Calculated properties

Formula  Symmetry  Case  Method  Result
(010) ZnNa2GeO4 surface  C2/m, no. 12  thickness t = 4.5 Å  HSE06@PBE  ionisation energy 5.5 eV
(101) tetragonal indium monotelluride surface  I4/mcm, no. 140  thickness t = 5.5 Å  PBE  surface energy γ 0.1 J m-2